{"formula": "ScBi3Fe2O9", "sg": "C2/m", "xc": "rMS-RPBEl", "density of states within about 0.4 eV of the Fermi level [states/eV per atom]": 0.318, "spin polarisation near the Fermi level [%]": -63.40, "largest spin moment on one atom [μB]": 1.631}
{"formula": "BaCuCrAs2", "sg": "I-4m2", "case": "spins 120° spiral", "xc": "WC", "density of states within about 0.4 eV of the Fermi level [states/eV per atom]": 0.705, "largest spin moment on one atom [μB]": 2.780, "energy relative to the parallel start [meV per Cr atom]": 275.0}